Formula, Case, Theory, Remark, Result
S_O near the interface of monolayer MoS2 capped with amorphous HfO2, "within a-HfO2, 0.9 Å beyond interface 2, first shell of 3 Hf", HISS, one site in one model; a metastable level in HSE06; includes a wider rearrangement of the stack; not converged with the cell's size; the same calculation in HSE06 missed its lab check, transition level above valence band of monolayer MoS2 (+4/+3) 1.55 eV
an S vacancy with added N near the interface of amorphous SiO2 on monolayer MoS2, 1.5 Å into the monolayer MoS2 from interface 1, HISS, one site in one model; one charge is only metastable; the same calculation in HSE06 missed its lab check, transition level above valence band of monolayer MoS2 (+1/0) -0.03 eV